DFT results

r2SCAN+rVV10 gives NaTlCa2I6 [R3] an occupation n_6s per Tl atom of 2.0, an occupied Tl 6s band center relative to the valence band maximum of -3.73 eV, an occupation n_6p per Tl atom of 1.0, an occupation n_5p per I atom of 5.6 and an occupied I 5p band center relative to the valence band maximum of -1.48 eV. DFT (r2SCAN) predicts that tetragonal MoPd2Zn [No. 123] has a shear elastic modulus of 93.9 GPa, a Young's modulus of 243 GPa, a Poisson's ratio (μ) of 0.29, a mass density of 10.8 g/cm^3, a modulus of hydrostatic compression of 197 GPa and an elastic anisotropy (universal index) of 0.61.